| Compound | Space group | System | Functional | Remark | Result |
|---|---|---|---|---|---|
| W2SSe2Te | P3m1 | neutral selenium-on-tungsten antisite (next to 3 S and 3 Se), 24-site supercell | DFT (LDA) | doubtful: the k-points may have missed a band edge, or a crossing of bands | calculated HOMO-LUMO gap 0.134 eV |
| Al3B2P5 | R3m | neutral boron interstitial, 30-site supercell | RS-DDH | - | calculated HOMO-LUMO gap 0.000 eV |
| Si5C7 | Pm | neutral carbon vacancy defect (site 5 of 7), 24-site supercell | DFT (r2SCAN) | - | calculated HOMO-LUMO gap 0.000 eV |
| Cu2CdSnS3Se | Cm | antimony replacing tin, sublattice concentration 1/4 | DFT (LDA) | - | calculated HOMO-LUMO gap 0.000 eV |
| stannite Cu2CdGeSe4 | I-42m | Sn substituting for Se, 1 in 16 | hybrid DFT (HSE06) | - | calculated HOMO-LUMO gap 0.000 eV |
| InGa5P4As2 | Pm | neutral gallium vacancy defect (site 3 of 5), 24-site supercell | TPSS | - | calculated HOMO-LUMO gap 0.000 eV |
| KBOC | R3m | neutral boron vacancy defect (4-fold site), 60-site supercell | DD-RSH-CAM | - | calculated HOMO-LUMO gap 4.906 eV; net spin magnetization integrated over the cell 3 Bohr magnetons; maximum spin magnetic moment on a single atom 0.650 Bohr magnetons |
| Cs2TeCl4I2 | I4/mmm | neutral chlorine vacancy defect, 36-site supercell | DFT-PBEsol | - | calculated HOMO-LUMO gap 0.486 eV |